DFT results

Crystal & Symmetry & Case & Theory & Remark & E$_{form}$ [eV] \\
\hline
Nb2MoN3 & P-6m2 & neutral N vacancy (next to 3 Mo and 3 Nb), 24-atom cell, from the pure elements & LDA & doubtful: it includes the strain energy of another functional's geometry & 3.7 \\
In3GaAs4 & P-43m & neutral Ga vacancy, 32-atom cell, from the pure elements & PBE & - & 3.3 \\
Ni2TlS2 & I4/mmm & neutral Tl vacancy, 25-atom cell, from the pure elements & PBEsol & - & 0.5 \\
SnSi3Ge4 & P-43m & neutral Sn-on-Ge antisite, 32-atom cell, from the pure elements & PBEsol & doubtful: it includes the strain energy of another functional's geometry & 0.5 \\
CuGaS2 & Pmn21 & neutral Cu vacancy, 32-atom cell, from the pure elements & LDA & doubtful: it includes the strain energy of another functional's geometry & 0.7 \\
orthorhombic TiVGe$_2$Si$_2$ & F222 & neutral vacant vanadium site, 36-atom cell, from the pure elements & r²SCAN+rVV10+SOC & doubtful: it includes the strain energy of another functional's geometry & 2.9 \\
rhombohedral AlGaMgO$_4$ & R3m & neutral Al on the Ga site, 28-atom cell, from the pure elements & LDA & - & -3.3 \\
orthorhombic HfZr$_2$TiO$_8$ & Cmm2 & neutral Ti on the Zr site (site 1 of 2), 24-atom cell, from the pure elements & r2SCAN & doubtful: it includes the strain energy of another functional's geometry & 1.7 \\
Bi2GeO5 & Cmc21 & neutral O vacancy (1-fold site), 32-atom cell, from the pure elements & r²SCAN+rVV10 & doubtful: it includes the strain energy of another functional's geometry & 3.2 \\
Sc3In2N5 & C2/m & neutral In-on-Sc antisite (site 2 of 2), 30-atom cell, from the pure elements & PBEsol & - & 4.5 \\
Cd4Te3Se & P-43m & neutral Cd vacancy, 32-atom cell, from the pure elements & r2SCAN & doubtful: it includes the strain energy of another functional's geometry & 2.6 \\
tetragonal ordered Mg$_{0.5}$Zn$_{0.5}$O & P-4m2 & neutral Mg on the Zn site, 32-atom cell, from the pure elements & optB88-vdW & doubtful: it includes the strain energy of another functional's geometry & -2.3 \\
monoclinic Nb$_2$W$_2$S$_7$Se & Pm & neutral vacant S site (site 7 of 7), 24-atom cell, from the pure elements & PBE+D3(BJ) & - & 3.5 \\
rhombohedral NaH$_6$Al$_3$Se$_2$O$_{14}$ & R-3m & neutral vacant H site, 26-atom cell, from the pure elements & PBE & doubtful: it includes the strain energy of another functional's geometry & 3.0 \\
beta-cobalt & - & neutral N at an interstitial site, 27-atom cell, from the pure elements & MACE-MPA-0 (machine-learned potential) & - & 0.7 \\
trigonal bismuth telluroiodide (BiTeI) & P3m1 & neutral I on the Te site, 27-atom cell, from the pure elements & PBE+D3(BJ) & - & 0.2 \\
platinum (Pt) & - & neutral native Pt interstitial, 27-atom cell, from the pure elements & PBE & - & 7.8 \\
monoclinic Hf$_4$TiCN$_4$ & Cm & neutral C on the N site (site 4 of 4), 30-atom cell, from the pure elements & PET-MAD-S 1.6 (machine-learned potential) & - & 1.4 \\
tetragonal ZrNbO$_4$ & P-4m2 & neutral Nb on the Zr site, 24-atom cell, from the pure elements & LDA & - & 3.2 \\
VWMo2Si8 & I-4m2 & neutral Si vacancy (next to 3 Mo, 5 Si and 2 W), 24-atom cell, from the pure elements & PW91 & doubtful: it includes the strain energy of another functional's geometry & 2.7 \\
monoclinic Sn$_3$Ge$_2$SiN$_8$ & C2/m & neutral Si on the Sn site (6-fold site), 28-atom cell, from the pure elements & AM05 & doubtful: it includes the strain energy of another functional's geometry & -3.2 \\
orthorhombic CdHgZnTe$_3$ & Imm2 & neutral vacant Cd site, 30-atom cell, from the pure elements & PBE & - & 2.3 \\
monoclinic ordered Sn$_{0.25}$Si$_{0.75}$O$_2$ & C2/m & neutral vacant O site (next to 2 Si and 1 Sn), 48-atom cell, from the pure elements & MACE-MPA-0 (machine-learned potential) & - & 5.1 \\
SnGe3 & R3m & neutral Ge vacancy (next to 3 Ge and 1 Sn), 28-atom cell, Sn-rich & PBE+D3(BJ) & doubtful: it includes the strain energy of another functional's geometry & 1.2 \\
trigonal SnPtSSe$_3$ & P3m1 & neutral Sn on the S site, 24-atom cell, from the pure elements & PBE & doubtful: it includes the strain energy of another functional's geometry & 1.4 \\
trigonal BeCd$_3$Zn$_2$S$_6$ & P3m1 & neutral Xe at an interstitial site, 36-atom cell, from the pure elements & PBEsol & - & 4.4 \\
rhombohedral alumina (Al$_2$O$_3$) & R3m & neutral vacant O site (site 1 of 3), 35-atom cell, Al-rich & PBE & doubtful: it includes the strain energy of another functional's geometry & 0.4 \\
CsBe2BO3F2 & R32 & neutral Cs interstitial, 36-atom cell, from the pure elements & PBEsol & - & 2.7 \\
rhombohedral Li$_2$NbBiO$_6$ & R3 & neutral vacant Li site (3-fold site), 40-atom cell, from the pure elements & PET-OMat-S (machine-learned potential) & - & 4.9 \\
La5YO9 & P3m1 & neutral La vacancy (site 5 of 5), 45-atom cell, from the pure elements & PBE & - & 11.8 \\
AlPO4 & I-4 & neutral Al vacancy, under -1% of biaxial strain in the (001) plane, 30-atom cell, from the pure elements & LDA & doubtful: it includes the strain energy of another functional's geometry & 14.1 \\
rhombohedral HgZnSSe & R3m & neutral vacant Hg site (site 2 of 4), 48-atom cell, from the pure elements & MACE-MPA-0+D3(BJ) (machine-learned potential) & - & 0.9 \\